Computed values

rhombohedral platinum sesquisulfide in R3̄m | DFT (LDA) | DOS within ~0.4 eV of E_F: 0.266 states/eV per atom
cubic CoNiCuAl in F4̄3m | DFT (LDA) (remark: doubtful: it includes the strain energy of another functional's geometry) | heat of formation: -0.31 eV/atom
Y4CoAg in C2/c, (100) surface, 4.1 Å film | DFT (r2SCAN) | work function Φ: 2.82 eV
monoclinic SnH₂F₂ in P2₁, In substituting for Sn (In_{Sn}), 1 in 6 | rVV10 | energy of substitution: 1.28 eV
Fe₃Ir₈, (100)-oriented film, about 8 Å thick ({510} on the underlying cubic axes) | HSEsol | net magnetic moment μ: 1.11 μB/atom
cubic Rb₃RhH₆ in Fm3̄m, (110) face, 12.2 Å film | hybrid DFT (HSE06) | ionization energy: 4.53 eV
trigonal ordered Zr₀.₂₅Ti₀.₇₅V₂ in P3m1, Mg substituting for Ti (Mg_{Ti}) (next to 1 Ti, 12 V and 3 Zr), 1 in 9 | hybrid DFT (HSE06) | energy of substitution: 0.07 eV
tetragonal La₂Y₂Sn₂O in I4/mmm | MS0 | DOS within ~0.4 eV of E_F: 0.759 states/eV per atom